PBEsol (on a learned potential's structures, which DFT didn't relax again where its forces were small, with any size correction from that potential's own relaxations) run on LaW4O12 (space group Im-3m, #229), ion: O, by: vacancy, directions: 3 finished: oxygen vacancy migration energy for three-dimensional diffusion = 0.90 eV
r²SCAN+U run on Fe8(AsO4)(PO4)7 (space group P1, #1) finished: net spin moment = 0.0 μB/atom
r²SCAN run on FeIn31O32 (space group I4mm, #107) finished: theoretical band gap E_g = 0.9 eV
r²SCAN run on (100)-oriented Ba2CuScO4 surface (space group P4/mmm, #123) finished: surface energy = 1.0 J m-2